DFT results

[DFT (PBEsol)] Ga2 In5 N7 (space group I-4m2): single-crystal elastic constant C44 = 90.06 GPa, ν_H = 0.314, empirical-model Hv = 9.467 GPa, aggregate compressional wave velocity V_P = 5.842 km/s, transverse sound velocity v_t of the polycrystalline aggregate = 3.043 km/s, Θ_D (elastic) = 418.5 K